First-principles data

As measured, AlTaO4 (alumotantite, Pbcn) has a density of 7.47 g/cm³. Calculations on monoclinic aluminum tantalate in C2/m, No. 12 with r2SCAN meta-GGA yield a mass density of 6.41 g/cm3, a decomposition energy (negative if stable) of 7 meV per atom and a crystal binding energy relative to isolated atoms of 7.02 eV/atom.
Calculations on vacancy-ordered double perovskite K2PdCl6 in Fm-3m with HSE06 hybrid DFT yield a calculated band gap of 2.25 eV.
With r2SCAN meta-GGA, we obtain for tetragonal Sr2MnRuO6 in I4/mmm, No. 139 a cell volume per atom of 11.9 A^3/atom.
Calculations on tetragonal SmFeN2 in P4/mmm, No. 123 with r2SCAN meta-GGA (remark: 4f moments left out) yield a maximum local magnetic moment of 2.26 μB, a magnetic polarization J of 0.00 T, a magnitude of the spin polarization at the Fermi level of 0.0 % and a FM stabilisation energy against the most favourable competing order of -183 meV per magnetic atom.
With r2SCAN+rVV10, we obtain for LaNiSb in P63/mmc a calculated band gap of 0.00 eV.
With r2SCAN meta-GGA, we obtain for SrOsO3 in Pnma a formation energy of -1.94 eV/atom.
With r2SCAN meta-GGA, we obtain for hexagonal Ba2AgAuBi2 in P-6m2, No. 187 a formation energy of -0.86 eV/atom.
Calculations on BaFeGaO4 in P63 with r2SCAN+U yield a mass density of 4.78 g/cm3 and a decomposition energy (negative if stable) of 47 meV per atom.